bare Mo(110) versus α-cristobalite SiO2(101) with 4.9 Si-H per nm², initial uptake of MoCl5 after the inhibitor (dimethylamino)trimethylsilane (100 Pa; a full layer wherever it stays), precursor at 10 Pa by transition-state theory on r2SCAN+rVV10 (no better than guessing on published processes) (remark: this method missed its lab check on sticking probabilities; first steps on ideal surfaces, not a film's selectivity; the limits are for a further step that takes 1 s or no time; this approach missed its lab check on selectivity; uptake on Mo(110) may be too high) => lower limit of log10 of the uptake rate on Mo(110) over that on H-terminated cristobalite (250 °C) 9, lower limit of log10 of the uptake rate on Mo(110) over that on H-terminated cristobalite (400 °C) 8, lower limit of log10 of the uptake rate on Mo(110) over that on H-terminated cristobalite (550 °C) 7.4, upper limit of log10 of the uptake rate on Mo(110) over that on H-terminated cristobalite (250 °C) 13.2, upper limit of log10 of the uptake rate on Mo(110) over that on H-terminated cristobalite (400 °C) 11.3, upper limit of log10 of the uptake rate on Mo(110) over that on H-terminated cristobalite (550 °C) 10.1